CaAgRhF6 (P4_2nm) | r2SCAN+SOC | hole-band spin splitting 14 meV | valence-band linear Rashba/Dresselhaus spin-splitting coefficient 0.10 eV Å | spin splitting of the conduction band 0.00 meV
Mn2TiS6 (C2/m) | r2SCAN+rVV10 | C44 36.5 GPa | C55 35.7 GPa | C66 27.2 GPa | C15 15.9 GPa | C25 6.6 GPa | C35 31.4 GPa
La2AgAu3Zn4 (P-4m2) | r²SCAN | theoretical band gap including spin-orbit coupling 0.00 eV
RaCuAmS3 (Cmcm) | r²SCAN | site-projected magnetic moment of Cu -0.07 μB | site-projected magnetic moment of Am 5.88 μB
Sc2Hf3Zr (C2/c) | r²SCAN | total DOS at the Fermi energy calculated with SOC 1.20 per eV per atom | cohesive energy Ec including the spin-orbit interaction 5.23 eV/atom
LaYNiRh (Amm2) | r²SCAN | number of electrons in occupied 5d states per La atom 2.3 | band center ε_5d − EF of occupied La states -2.22 eV | number of electrons in occupied 4f states per La atom 0.2 | band center ε_4f − EF of occupied La states -1.66 eV | number of electrons in occupied 4d states per Y atom 1.9 | band center ε_4d − EF of occupied Y states -2.21 eV
ScRuZn (I4mm) | r²SCAN | electronic DOS at the Fermi energy 0.61 per eV per atom
CuAt (I4/m) | r2SCAN+rVV10 | energy separation between the two highest valence bands 0.06 eV